Ge7Si5 in Pm, neutral Si on the Ge site (site 7 of 7), 24-atom simulation cell by r2SCANh → calculated largest energy gap near the Fermi level 1.150 eV, calculated E_LUMO − E_HOMO 1.150 eV
CaScTiPt2 in I-4m2, (100) facet, 6.6 Å slab by r2SCAN+SOC → work function 3.6 eV
LaAl3O6 in C2/c, Sr substituting for La, 1 in 4 by hybrid DFT (HSE06) → lattice parameter along the a axis 10.64 angstrom, unit-cell edge length b 9.135 angstrom, c-axis lattice parameter 6.217 angstrom, mean dopant-site bond length (CN = 8) 2.672 angstrom, relative change in mean atomic volume 0.946 %
SrAl2Te4 in I422, neutral Te vacancy, 28-atom cell by hybrid DFT (HSE06) → calculated largest energy gap near the Fermi level 1.946 eV, calculated E_LUMO − E_HOMO 1.946 eV